Computed values

* tetragonal Sc<sub>2</sub>Rh<sub>5</sub>AlB<sub>2</sub> [P4/mbm]: DFT (r2SCAN) G-modulus 108 GPa, modulus of elasticity in tension 277 GPa